{"compound": "hexagonal Y3NiZn2Al3", "space_group": "P-62m", "method": "DFT-PBEsol", "enthalpy of formation [eV/atom]": -0.6}
{"compound": "trigonal MoHf2C3", "space_group": "P3m1", "method": "DFT (r2SCAN)", "enthalpy of formation [eV/atom]": -0.2}
{"compound": "monoclinic Sn2TiTe6", "space_group": "C2/m", "method": "vdW-DF2", "enthalpy of formation [eV/atom]": -0.2}
{"compound": "Cd3AsBr2Cl", "space_group": "Pm", "method": "PET-OMAD-S (machine-learned potential)", "enthalpy of formation [eV/atom]": -0.6}
{"compound": "tetragonal CaInN", "space_group": "P4/nmm", "method": "PET-MAD-S 1.6 (machine-learned potential)", "enthalpy of formation [eV/atom]": -0.7}
{"compound": "cubic InSe", "space_group": "F-43m", "method": "rVV10", "enthalpy of formation [eV/atom]": -0.3, "measured": "InSe (phase not stated): formation enthalpy = -118 kJ/mol (powder, 298.15 K, uncertainty 13 kJ/mol, auxiliary data not documented, oxygen combustion calorimetry)"}
{"compound": "Sn3As2S6", "space_group": "P-3", "method": "DFT (r2SCAN)", "enthalpy of formation [eV/atom]": -0.3}
{"compound": "orthorhombic La2Cd4Zn2GaSn", "space_group": "C222", "method": "DFT-PBEsol", "enthalpy of formation [eV/atom]": -0.3}
{"compound": "Ta2AuZn", "space_group": "P4/mmm", "method": "PET-OMat-S (machine-learned potential)", "enthalpy of formation [eV/atom]": 0.0}
{"compound": "monoclinic Cd4SbAs3Br4", "space_group": "Cm", "method": "rVV10", "enthalpy of formation [eV/atom]": -0.5}
{"compound": "monoclinic SrBaO4", "space_group": "C2/m", "method": "PBEsol+D3(BJ)", "remark": "doubtful: it includes the strain energy of another functional's geometry", "enthalpy of formation [eV/atom]": -2.1}
{"compound": "monoclinic SrIn4Bi2", "space_group": "C2/m", "method": "PET-OMAD-S (machine-learned potential)", "enthalpy of formation [eV/atom]": -0.2}
{"compound": "TaNb3P4", "space_group": "Cm", "method": "r2SCAN+rVV10", "enthalpy of formation [eV/atom]": -1.1}
{"compound": "triclinic KCdSbBrCl5", "space_group": "P1", "method": "hybrid DFT (HSE06)", "enthalpy of formation [eV/atom]": -1.2}
{"compound": "trigonal In3Al3N5As", "space_group": "P3m1", "method": "PET-OMAD-S (machine-learned potential)", "enthalpy of formation [eV/atom]": -0.5}
{"compound": "tetragonal BaSr3In4N4", "space_group": "I4mm", "method": "DFT-PBEsol", "enthalpy of formation [eV/atom]": -0.5}